Calculated properties

| Crystal | Space group | Functional | Result |
|---|---|---|---|
| SrCaCuO2Cl2 | I4mm | r2SCAN+U | Ca quadrupolar coupling constant C_Q (absolute value) 0.753 MHz; highest Ca NQR frequency 0.161 MHz; principal component of the electric field gradient at the copper site -9.74 ×10²¹ V/m²; EFG asymmetry (Cu) 0.00; Cu quadrupolar coupling constant C_Q (absolute value) 51.8 MHz; highest Cu NQR frequency 25.9 MHz |
| Sr2Pd3Sn | R-3m, rhombohedral | r2SCAN meta-GGA | Pd quadrupolar coupling constant C_Q (absolute value) 117 MHz; highest Pd NQR frequency 34.8 MHz; principal component of the electric field gradient at the tin site 3.64 ×10²¹ V/m²; EFG asymmetry (Sn) 0.00 |
| Ba3ScRhO6 | R-3c, rhombohedral | r2SCAN meta-GGA | O quadrupolar coupling constant C_Q (absolute value) 4.64 MHz; highest O NQR frequency 1.39 MHz |
| Nd8CoGa3 | P63mc, hexagonal | r2SCAN meta-GGA | Ga quadrupolar coupling constant C_Q (absolute value) 11.3 MHz; highest Ga NQR frequency 6.39 MHz |
| Ga2GeV12S24 | Imm2, orthorhombic | r2SCAN meta-GGA | Ge quadrupolar coupling constant C_Q (absolute value) 6.28 MHz; highest Ge NQR frequency 1.05 MHz |
| C15H9BrN2O | P-1, triclinic | r2SCAN+rVV10 | Br quadrupolar coupling constant C_Q (absolute value) 543 MHz; highest Br NQR frequency 272 MHz |
| Nb2CoNi3 | P63/mmc, hexagonal | r2SCAN meta-GGA | Co quadrupolar coupling constant C_Q (absolute value) 15.1 MHz; highest Co NQR frequency 3.24 MHz; principal component of the electric field gradient at the nickel site 0.53 ×10²¹ V/m²; EFG asymmetry (Ni) 0.91; Ni quadrupolar coupling constant C_Q (absolute value) 2.08 MHz; highest Ni NQR frequency 1.18 MHz |
| Pt7BiSb2 | I4/mmm, tetragonal | r2SCAN meta-GGA | Sb quadrupolar coupling constant C_Q (absolute value) 61.4 MHz; highest Sb NQR frequency 18.4 MHz |
| BaSrCdBiSb | Cmc21, orthorhombic | r2SCAN+rVV10 | Sr quadrupolar coupling constant C_Q (absolute value) 21.4 MHz; highest Sr NQR frequency 3.56 MHz; principal component of the electric field gradient at the cadmium site -4.38 ×10²¹ V/m²; EFG asymmetry (Cd) 0.66; principal component of the electric field gradient at the bismuth site -48.4 ×10²¹ V/m²; EFG asymmetry (Bi) 0.82 |
| TaTcSi | P-62m, hexagonal | r2SCAN meta-GGA | Tc quadrupolar coupling constant C_Q (absolute value) 24.5 MHz; highest Tc NQR frequency 4.02 MHz |
| SrCu5Ge2 | Immm | r2SCAN meta-GGA | Ge quadrupolar coupling constant C_Q (absolute value) 25.3 MHz; highest Ge NQR frequency 4.20 MHz |
| RhSnSb | P21/c, monoclinic | r2SCAN meta-GGA | Sb quadrupolar coupling constant C_Q (absolute value) 230 MHz; highest Sb NQR frequency 62.4 MHz |
| Ca3Sc2HfAs6 | C2/m, monoclinic | r2SCAN meta-GGA | Hf quadrupolar coupling constant C_Q (absolute value) 87.4 MHz; highest Hf NQR frequency 18.7 MHz |
| double perovskite La2MnTiO6 | - | r2SCAN+U | Mn quadrupolar coupling constant C_Q (absolute value) 3.40 MHz; highest Mn NQR frequency 0.922 MHz; principal component of the electric field gradient at the titanium site -0.80 ×10²¹ V/m²; EFG asymmetry (Ti) 0.85; Ti quadrupolar coupling constant C_Q (absolute value) 4.78 MHz; highest Ti NQR frequency 0.946 MHz |
| AcGeRuO6 | P-31c | r2SCAN meta-GGA | O quadrupolar coupling constant C_Q (absolute value) 3.48 MHz; highest O NQR frequency 0.936 MHz |
| Zr2ZnGa | P4/mmm, tetragonal | r2SCAN meta-GGA | Zn quadrupolar coupling constant C_Q (absolute value) 13.1 MHz; highest Zn NQR frequency 3.93 MHz; principal component of the electric field gradient at the gallium site -5.50 ×10²¹ V/m²; EFG asymmetry (Ga) 0.00; Ga quadrupolar coupling constant C_Q (absolute value) 22.7 MHz; highest Ga NQR frequency 11.4 MHz |
| CaCoTeO6 | C2, monoclinic | r2SCAN+U | Co quadrupolar coupling constant C_Q (absolute value) 171 MHz; highest Co NQR frequency 36.6 MHz; principal component of the electric field gradient at the tellurium site 7.19 ×10²¹ V/m²; EFG asymmetry (Te) 0.17 |
| VO2(R) | - | r2SCAN+U | O quadrupolar coupling constant C_Q (absolute value) 1.62 MHz; highest O NQR frequency 0.481 MHz |
| MgPd4Pt4 | I4/mmm, tetragonal | r2SCAN meta-GGA | Pd quadrupolar coupling constant C_Q (absolute value) 22.2 MHz; highest Pd NQR frequency 6.34 MHz |
| Sr2BiH | P4/nmm, tetragonal | r2SCAN+rVV10 | H quadrupolar coupling constant C_Q (absolute value) 0.0027 MHz; highest H NQR frequency 0.002 MHz |
| Ca2BeGe2O7 | P-421m, tetragonal | r2SCAN meta-GGA | Be quadrupolar coupling constant C_Q (absolute value) 0.071 MHz; highest Be NQR frequency 0.036 MHz; principal component of the electric field gradient at the germanium site 9.45 ×10²¹ V/m²; EFG asymmetry (Ge) 0.55; Ge quadrupolar coupling constant C_Q (absolute value) 44.8 MHz; highest Ge NQR frequency 7.28 MHz |
| RbCoBr2F | P21/m, monoclinic | r2SCAN+U+rVV10 | Co quadrupolar coupling constant C_Q (absolute value) 86.6 MHz; highest Co NQR frequency 17.6 MHz; principal component of the electric field gradient at the fluorine site 7.12 ×10²¹ V/m²; EFG asymmetry (F) 0.57 |
| Hf2ZrPd | P4/mmm, tetragonal | r2SCAN meta-GGA | Zr quadrupolar coupling constant C_Q (absolute value) 19.3 MHz; highest Zr NQR frequency 5.78 MHz; principal component of the electric field gradient at the palladium site -4.90 ×10²¹ V/m²; EFG asymmetry (Pd) 0.00; Pd quadrupolar coupling constant C_Q (absolute value) 78.3 MHz; highest Pd NQR frequency 23.5 MHz |
| La5Ni2Cu | I4/mcm, tetragonal | r2SCAN meta-GGA | Cu quadrupolar coupling constant C_Q (absolute value) 3.93 MHz; highest Cu NQR frequency 1.97 MHz |
| RbTl2TiI6 | P1, triclinic | r2SCAN+U+rVV10 | Ti quadrupolar coupling constant C_Q (absolute value) 48.5 MHz; highest Ti NQR frequency 10.4 MHz |
| ThMo2Si2C | P4/mmm | r2SCAN meta-GGA | Mo quadrupolar coupling constant C_Q (absolute value) 7.62 MHz; highest Mo NQR frequency 2.06 MHz; principal component of the electric field gradient at the silicon site 1.76 ×10²¹ V/m²; EFG asymmetry (Si) 0.00; principal component of the electric field gradient at the carbon site 1.97 ×10²¹ V/m²; EFG asymmetry (C) 0.00 |
| LiCa3SbO6 | R-3c, rhombohedral | r2SCAN meta-GGA | Ca quadrupolar coupling constant C_Q (absolute value) 1.33 MHz; highest Ca NQR frequency 0.269 MHz; principal component of the electric field gradient at the antimony site -0.135 ×10²¹ V/m²; EFG asymmetry (Sb) 0.00; Sb quadrupolar coupling constant C_Q (absolute value) 1.78 MHz; highest Sb NQR frequency 0.533 MHz |
| KMnPSe5 | C2/m, monoclinic | r2SCAN+rVV10 | Mn quadrupolar coupling constant C_Q (absolute value) 13.0 MHz; highest Mn NQR frequency 3.65 MHz; principal component of the electric field gradient at the phosphorus site 2.31 ×10²¹ V/m²; EFG asymmetry (P) 0.45 |
| La2ScVS6 | P21/c, monoclinic | r2SCAN meta-GGA | Sc quadrupolar coupling constant C_Q (absolute value) 8.01 MHz; highest Sc NQR frequency 1.69 MHz; principal component of the electric field gradient at the vanadium site 6.04 ×10²¹ V/m²; EFG asymmetry (V) 0.15; V quadrupolar coupling constant C_Q (absolute value) 7.59 MHz; highest V NQR frequency 1.62 MHz |
| KCuZnS2 | Cmme, orthorhombic | r2SCAN meta-GGA | Cu quadrupolar coupling constant C_Q (absolute value) 60.5 MHz; highest Cu NQR frequency 30.8 MHz; principal component of the electric field gradient at the zinc site 1.81 ×10²¹ V/m²; EFG asymmetry (Zn) 0.32; Zn quadrupolar coupling constant C_Q (absolute value) 5.34 MHz; highest Zn NQR frequency 1.57 MHz |
| LaMoO4F | C2/m, monoclinic | r2SCAN meta-GGA | Mo quadrupolar coupling constant C_Q (absolute value) 3.68 MHz; highest Mo NQR frequency 1.07 MHz; principal component of the electric field gradient at the fluorine site 1.87 ×10²¹ V/m²; EFG asymmetry (F) 0.91 |
| C8H4N2S2 | P21/c, monoclinic | r2SCAN+rVV10 | S quadrupolar coupling constant C_Q (absolute value) 27.4 MHz; highest S NQR frequency 14.8 MHz |